With r2SCAN meta-GGA, we obtain for Ga2O3 (Cmc21) a magnetization M of 0.0 Bohr magnetons per atom.
With r2SCAN meta-GGA, we obtain for PdZr2 (Cmcm) a magnetization M of 0.0 Bohr magnetons per atom.
With HSE06 hybrid DFT, we obtain for CsTlHg2S4 (I222) a magnetization M of 0.0 Bohr magnetons per atom.
Calculations on Ga2MgTe4 (I-4) with HSE06 hybrid DFT yield a magnetization M of 0.0 Bohr magnetons per atom.